DFT results

intermetallic Ni2In (#194) (in the unit cell of Cu2In) was studied in r2SCAN, where its average DOS within approximately ±0.2 eV of the Fermi level equals 0.773 states/eV per atom and its maximum atom-resolved spin moment equals 0.001 μB.